Computed values

Ag2 S1 (Cmcm), Cu atom occupying an Ag lattice site (CuAg) (6-fold site), 1 out of 16 by PET-OMAD-S (machine-learned potential) -> substitution energy E$_{sub}$ -0.09 eV
perovskite LaTiO$_3$ (Pnma), Ag atom occupying a Ti lattice site (AgTi), 1 out of 8 by DFT (LDA) (remark: doubtful: it includes the strain energy of another functional's geometry) -> substitution energy E$_{sub}$ 5.13 eV
β-PdCu, Ta atom occupying a Pd lattice site (TaPd), 1 out of 16 by MACE-MPA-0 (machine-learned potential) -> substitution energy E$_{sub}$ -0.06 eV
Ga1 Ge1 La1 Zn2 (Cmme), Al atom occupying a Ge lattice site (AlGe), 1 out of 6 by SOGGA (remark: doubtful: it includes the strain energy of another functional's geometry) -> substitution energy E$_{sub}$ 0.51 eV